crystal; space group; case; theory; surface energy [J/m2]
Y2AlGe3; Pnma; (001) surface; DFT-r2SCAN; 1.0
MgCd2Se2S; No. 9; (010) surface plane; DFT-r2SCAN; 0.4